With r²SCAN+U, we obtain for Ti2TaO6 [P42nm] an effective mass of holes of 5.7 m₀, a DOS effective mass m*_DOS (holes) of 12 m₀ and an effective density of states for holes at T = 300 K of 1.1e+21 per cm³.

Calculations on Ta2Ir2InSb [I-42d] with r2SCAN yield a main component V_zz of the EFG tensor at Ir of 8.17 ×10²¹ V/m² and an EFG asymmetry parameter η at the Ir site of 0.93.

With r2SCAN, we obtain for ScRhIrSn [#119] a main component V_zz of the EFG tensor at Rh of 1.10 ×10²¹ V/m².

With r2SCAN, we obtain for the 197Au nuclear gamma resonance (NGR) spectrum of BaMg2Au2Ga2 [#166] a Mössbauer quadrupole splitting of gold of 1.84 mm/s, a main component V_zz of the EFG tensor at Au of 17.4 ×10²¹ V/m² and an EFG asymmetry parameter η at the Au site of 0.00.

With r2SCAN, we obtain for Ba2EuTaO6 [#148] (300 K) a phonon thermal conductivity along the a axis of 1.4 W m⁻¹ K⁻¹, a lattice contribution to the b-axis thermal conductivity of 1.4 W m⁻¹ K⁻¹ and a lattice thermal conductivity along [001] of 1.6 W m⁻¹ K⁻¹.

With r²SCAN+U+rVV10, we obtain for Cs2Cu3PuCl12 [C2/m] a number of 5p electrons per cesium atom in filled states of 6.0, a centre of gravity of the occupied Cs 5p states with respect to the top of the valence band of -6.85 eV, a number of 3d electrons per copper atom in filled states of 9.4, a centre of gravity of the occupied Cu 3d states with respect to the top of the valence band of -3.43 eV, a number of 6d electrons per plutonium atom in filled states of 2.2 and a number of 5f electrons per plutonium atom in filled states of 4.9.

Calculations on BaSr3Ca3 [R-3] with r2SCAN yield a first-neighbor distance r(Ca–Ca) of 4.07 angstrom, a Sr–Ca nearest-neighbor distance of 4.11 angstrom and a Ba–Ca nearest-neighbor distance of 4.13 angstrom.

With r²SCAN + spin-orbit coupling, we obtain for FeRhSn4 [#97] a magnetic anisotropy constant K of 0.18 MJ/m³ and a magnetic anisotropy ΔE of 0.13 meV per magnetic atom.

Calculations on Bi3Mn4O12(NO3) [P312] with r²SCAN+U+rVV10 yield a root-mean-square displacement of oxygen along the c axis at 298 K of 0.137 angstrom and an rms displacement of O perpendicular to c at 298 K of 0.095 angstrom.

Calculations on Na2CuP [#63] with HSE06 + spin-orbit coupling yield an intrinsic conductivity normalised by the relaxation time τ at 600 K of 1.3e-05 ×10¹⁸ per Ω m s and an intrinsic conductivity normalised by the relaxation time τ at 900 K of 0.0019 ×10¹⁸ per Ω m s.

With r²SCAN + spin-orbit coupling, we obtain for Ba3IrO6 [#225] a magnetic anisotropy constant K of 1.54 MJ/m³ and a magnetic anisotropy ΔE of 1.6 meV per magnetic atom.

Calculations on AuSbO4 [#9] with r2SCAN yield a root-mean-square displacement of oxygen atoms along a at 298 K of 0.071 angstrom, an O rms displacement from equilibrium along b, ⟨u_b²⟩^(1/2), at 298 K of 0.097 angstrom and a root-mean-square displacement of oxygen along the c axis at 298 K of 0.085 angstrom.

Calculations on Y2MgIrO6 [R3] with r2SCAN yield a theoretical band gap with SOC of 0.43 eV.

With r²SCAN+rVV10, we obtain for Na2HgSnI6 [#146] a main component V_zz of the EFG tensor at Hg of 50.7 ×10²¹ V/m², an EFG asymmetry parameter η at the Hg site of 0.00, a size of the Hg NMR quadrupolar coupling C_Q of 474 MHz and a highest ν_NQR(Hg) of 237 MHz.

With r²SCAN + spin-orbit coupling, we obtain for LaFeGa6 [P4/mmm] an orbital contribution to the La magnetic moment with spins oriented along the c axis of 0.000 μB, an orbital contribution to the Fe magnetic moment with spins oriented along the c axis of 0.044 μB and an orbital moment per La atom (M ∥ a) of -0.004 μB.

With r2SCAN, we obtain for SrHfZrIr2 [#119] a main component V_zz of the EFG tensor at Ir of -29.1 ×10²¹ V/m², an EFG asymmetry parameter η at the Ir site of 0.09, a size of the Ir NMR quadrupolar coupling C_Q of 574 MHz and a highest ν_NQR(Ir) of 287 MHz.

With r2SCAN, we obtain for Sc6OsTe2 [#189] a main component V_zz of the EFG tensor at Os of 27.3 ×10²¹ V/m², an EFG asymmetry parameter η at the Os site of 0.00, a size of the Os NMR quadrupolar coupling C_Q of 568 MHz and a highest ν_NQR(Os) of 284 MHz.

Calculations on a defect pair of O-site F and Al-site Hf (FO–HfAl) in rhombohedral lanthanum aluminate [#167] with HSE06 yield a (2+/+) CTL above the VBM of 5.32 eV and a (2+/+) CTL below the CBM of 0.14 eV.

Calculations on CrFeNi2 [#123] with r²SCAN + spin-orbit coupling yield an orbital contribution to the Cr magnetic moment with spins oriented along the c axis of -0.008 μB, an orbital contribution to the Fe magnetic moment with spins oriented along the c axis of 0.058 μB, an orbital moment per Cr atom (M ∥ a) of 0.001 μB and an orbital moment per Fe atom (M ∥ a) of 0.051 μB.

With r2SCAN, we obtain for a defect pair of Hf-site Ba and O-site C (BaHf–CO) in monoclinic hafnium oxide [#14] (remark: Ba_Hf–C_O(-1) is lower with its parts further apart; Ba_Hf–C_O(-2) is lower with its parts further apart) a (−/2−) CTL above the VBM of 2.80 eV.

Calculations on Rh2Pt2Zn [C2/m] with r2SCAN yield a main component V_zz of the EFG tensor at Pt of 2.12 ×10²¹ V/m² and an EFG asymmetry parameter η at the Pt site of 0.34.

With r2SCAN, we obtain for TiV2Se4 [#43] a Weiss temperature θ_W of -204 K.

Calculations on Mg2Ge2As3P [C2] with r2SCAN yield a root-mean-square displacement of magnesium atoms along a at 298 K of 0.121 angstrom, a Mg rms displacement from equilibrium along b, ⟨u_b²⟩^(1/2), at 298 K of 0.110 angstrom, a root-mean-square displacement of magnesium along the c axis at 298 K of 0.110 angstrom, a root-mean-square displacement of germanium atoms along a at 298 K of 0.090 angstrom, a Ge rms displacement from equilibrium along b, ⟨u_b²⟩^(1/2), at 298 K of 0.093 angstrom and a root-mean-square displacement of germanium along the c axis at 298 K of 0.094 angstrom.

Calculations on the neutral In vacancy (VIn) in Pd5InSe [#123] (In-rich regime) with r2SCAN (remark: ends as Pd on In's site, 4.9 Å from a vacancy of Pd) yield a change in net magnetic moment of 0.0 μB.